First-principles data

## ordered CoAuIn1.5Al1.5 (Pm, no. 6), -1.2% biaxial strain parallel to (001)
PBE results
theoretical band gap: 0.00 eV